| Crystal | Space group | Case | Functional | Remark | Direct multiphonon capture cross-section at 300 K (hole capture at charge +2) [cm²] |
|---|---|---|---|---|---|
| 4H-silicon carbide | P63mc, hexagonal | (Cl_C–C_Si) defect complex, on the hexagonal site of C and the quasi-cubic site of Si, net spin 0 μB at charge +3 and 1 μB at charge +2, in a metastable form at charge +2 | DD-r²SCAN + one-dimensional multiphonon theory with HSE06 coupling | the repulsion is overstated; such values missed their lab check badly, and real capture can be far faster | 3.8e-22 |